Computed values

Calculations on a (112̄0)-oriented surface of rhombohedral CuCo₃ (R3̄m) (thickness t = 7.4 Å) with AM05 yield a net spin moment of 1.2 μB/atom.

With vdW-DF, we obtain for rhombohedral lithium hexachloroiridate(IV) (R3̄) (remark: doubtful: the smearing may have much effect on the result) a net spin moment of 0.1 μB/atom.

With HLE16, we obtain for monoclinic Cu₂Ge₃O₈ (C2/m) (remark: not the ground state) a net spin moment of 0.2 μB/atom.

Calculations on a (101̄1) slab of SnFe₃Ge (thickness ≈ 8 Å, indices referred to the ordered cell, Os substituted for the outermost Fe) with PBEsol yield a net spin moment of 1.0 μB/atom.

With mBEEF, we obtain for tetragonal AuNiPt₄ (P4/mmm) (remark: doubtful) a net spin moment of 0.3 μB/atom.

With HSE06, we obtain for a (0001) slab of Co₅Ru₂ (~14 Å slab cut parallel to {111} of the cubic parent structure, with Cu occupying the outermost Ru sites) a net spin moment of 1.4 μB/atom.

With LDA, we obtain for tetragonal Au₁₂MoCr₂ (I4/m) a net spin moment of 0.5 μB/atom.

With HSE06, we obtain for monoclinic Pb₄Li₄YGdCa₂ (C2/m) a net spin moment of 0.6 μB/atom.

Calculations on cubic Ru₃CoV₄ (Im3̄m) with PBEsol yield a net spin moment of 0.4 μB/atom.

Calculations on γ′-PtFe₃N with PBEsol yield a net spin moment of 1.6 μB/atom. In the lab, it shows a saturation moment per atom of 1.58 μB (fcc).

Calculations on rhombohedral NiAgK₂Br₆ (R3̄) with r²SCAN yield a net spin moment of 0.1 μB/atom.

Calculations on a free-standing 2D crystal of monoclinic nickel phosphorus triselenide (C2/m) (2L) with rVV10 (remark: not the ground state) yield a net spin moment of 0.4 μB/atom.

With LDA, we obtain for triclinic MnMg₂I₃Br₃ (P1) a net spin moment of 0.6 μB/atom.

With MS1, we obtain for monoclinic VAgBaTe₃ (P2₁/m) a net spin moment of 0.3 μB/atom.

With HISS, we obtain for the (11-20) surface of Cr2InCl6 (P-31m) (12.4 Å film) a net spin moment of 0.8 μB/atom.

With PBEsol, we obtain for orthorhombic Al₃Ni₄Fe (Cmmm) (remark: not the ground state) a net spin moment of 0.4 μB/atom.

Calculations on cubic CrCs₃F₆ (Fm3̄m) with LDA+U yield a net spin moment of 0.3 μB/atom.

Calculations on a (110)-oriented surface of monoclinic Ni₈Ir₂Fe (C2/m) (thickness t = 3.4 Å) with HSE06 yield a net spin moment of 1.2 μB/atom.

With r²SCAN, we obtain for cubic TlEr (Pm3̄m) a net spin moment of 1.4 μB/atom.

Calculations on cubic TiNaCs₂Cl₆ (Fm3̄m) with r²SCAN yield a net spin moment of 0.1 μB/atom.

With LDA, we obtain for a (010)-oriented surface of orthorhombic AlNi₅ (Pmmn) (thickness t = 11.1 Å) a net spin moment of 0.2 μB/atom.

Calculations on a (001)-oriented surface of monoclinic VTiO₄ (C2/m) (thickness t = 18.5 Å) with MVS yield a net spin moment of 0.2 μB/atom.

With HSE06, we obtain for tetragonal Ga₂Co₃Fe (P4/mmm) a net spin moment of 1.1 μB/atom.

With r²SCAN, we obtain for a (001)-oriented surface of monoclinic V₂Al₂O₇ (C2/c) (thickness t = 14.5 Å) a net spin moment of 0.2 μB/atom.

With LDA, we obtain for a (001)-oriented surface of tetragonal Ni₈Te (I4/mmm) (thickness t = 7.2 Å) a net spin moment of 0.4 μB/atom.

Calculations on a (0001) film of Co (about 10 Å thick, with Ir for the outermost Co) with PBEsol yield a net spin moment of 1.1 μB/atom.

Calculations on a (001)-oriented surface of orthorhombic Sn₆Au₂Mn (Immm) (thickness t = 7.1 Å) with optB86b-vdW yield a net spin moment of 0.3 μB/atom.

With LDA, we obtain for tetragonal Co₅Ir₄ (I4/mmm) a net spin moment of 0.3 μB/atom.

With r²SCAN, we obtain for monoclinic Pt₃PdCo₄ (Cm) a net spin moment of 1.2 μB/atom.

With r²SCAN, we obtain for Ru2RhCo3 (P3m1) a net spin moment of 0.9 μB/atom.

With vdW-DF2, we obtain for a (10-10) film of Zr3Mn3Ge2Si (about 11 Å thick (on the ordered crystal's own axes), with Ga for the outermost Ge) a net spin moment of 0.7 μB/atom.

Calculations on a (100) slab of Au₃Mn (thickness ~8 Å, Cu replacing the outermost Au atoms) with HSE12s yield a net spin moment of 1.2 μB/atom.